Computed values

Q: What does PBEsol give for a two-dimensional structure of ZrSiTe (+3% uniaxial strain along a shortest lattice vector, other dimensions held)?
A: The 2D uniaxial stress σ (positive in tension) is 5.059 N/m.